First-principles data

Ag₂BeSiTe₄ (I-42m) / HSE06 / atomic volume: 28 Å³ per atom